DFT-PBEsol predicts that GaAlSe3 (Cc) has an enthalpy of formation of -0.68 eV per atom.
hybrid DFT (HSE06) predicts that monoclinic FrK<sub>2</sub>AgAu<sub>2</sub>Bi<sub>2</sub> (No. 12) has a Hill-averaged shear modulus G<sub>H</sub> of 9.24 GPa, an isotropic Young's modulus in the Voigt–Reuss–Hill (VRH) scheme of 23.50 GPa, an energy of mixing ΔE<sub>mix</sub> (reference states: FrK<sub>2</sub>Au<sub>3</sub>Bi<sub>2</sub> and FrK<sub>2</sub>Ag<sub>3</sub>Bi<sub>2</sub>, both in space group R-3m) of -6.059 meV/atom, a ν<sub>VRH</sub> of 0.271, a longitudinal wave speed c<sub>L</sub> in a polycrystal of 2.015 km/s and a transverse sound velocity v<sub>t</sub> of the polycrystalline aggregate of 1.129 km/s.
DFT (r2SCAN) predicts that Ba substituting for K (BaK) in orthorhombic K<sub>2</sub>CuSb (No. 63) (site fraction 1/16) has an a of 10.50 angstrom, a lattice constant b of 7.946 angstrom, a c-axis length of 6.237 angstrom, a ⟨d<sub>NN</sub>⟩ (dopant site, 15-fold coordination) of 3.853 angstrom and a lattice volume change on a per-atom basis of 0.059 %.
DFT-PBEsol gives Zr substituting for Hf (ZrHf) (site 1 of 2) in rhombohedral Hf<sub>4</sub>MoC<sub>5</sub> (No. 166) (site fraction 1/16) (remark: doubtful: the cells may differ in a second way, such as a distortion that only some of them made, so their differences needn't come from the stated change) an electronic density of states near the Fermi level (within about 0.4 eV) of 0.235 states/eV per atom.
DFT (r2SCAN) gives a (0001)-oriented slab of Mg<sub>4</sub>PdZn<sub>2</sub> (approximately 7 Å thick, indexed in the ordered unit cell, with Cd on the outermost Mg sites) a work function of 4.12 eV.
MS0 gives MoIr3 (P63/mmc) an electronic density of states near the Fermi level (within about 0.4 eV) of 0.586 states/eV per atom.
hybrid DFT (HSE06) predicts that orthorhombic AgGaSO (No. 24) has an enthalpy of formation of -0.93 eV per atom.
DFT-PBEsol gives a (110)-oriented slab of SnAs (~12 Å thick, outermost Sn replaced by Si) (remark: doubtful) an electronic density of states near the Fermi level (within about 0.2 eV) of 0.372 states/eV per atom.
DFT (r2SCAN) predicts that Ni substituting for Ir (site 4 of 5) in MoFe3Ir12 (P4/mmm) (4.17% Ni) (remark: not the ground state) has an electronic density of states near the Fermi level (within about 0.4 eV) of 0.766 states/eV per atom, a spin polarisation near the Fermi level of 19.52 %, a total magnetization of the cell of 23.15 Bohr magnetons and a maximum local spin moment of 3.239 Bohr magnetons.
DFT (r2SCAN) gives Ge substituting for Al (GeAl) in rhombohedral Mg<sub>3</sub>Zn<sub>8</sub>Al (No. 160) (site fraction 1/4) a ΔE<sub>sub</sub> of 0.39 eV.
DFT (r2SCAN) predicts that Cs2InBr5 (I4mm) (remark: doubtful) has a hole conductivity effective mass (directional harmonic mean) of 1.994 mₑ.
DFT (LDA) gives a nanosheet of monoclinic Sb<sub>4</sub>STe<sub>5</sub> (No. 12) (1-layer-thick film) (remark: doubtful: it includes the strain energy of another functional's geometry) an enthalpy of formation of -0.09 eV per atom.
HSE12s gives tetragonal CoPd<sub>4</sub>Al<sub>5</sub>(101) surface (No. 123) (film thickness 5.8 Å) an electronic density of states near the Fermi level (within about 0.2 eV) of 0.304 states/eV per atom, a spin polarisation near the Fermi level of -3.27 % and a maximum local spin moment of 1.708 Bohr magnetons.
hybrid DFT (HSE06) predicts that a neutral F monovacancy (VF) (5-fold site) in tetragonal Cs<sub>2</sub>AgF<sub>5</sub> (No. 123) (32 atoms per supercell, pure elements as reference) (remark: doubtful: it includes the strain energy of another functional's geometry) has a defect formation energy of 1.31 eV.
HISS gives trigonal CoPdNi<sub>2</sub> (No. 156) an electronic density of states near the Fermi level (within about 0.2 eV) of 0.269 states/eV per atom and a spin polarisation near the Fermi level of -22.04 %.
SCAN+rVV10 predicts that rhombohedral RbK4CuSb2 (R-3m) has a hole conductivity effective mass (directional harmonic mean) of 0.919 mₑ.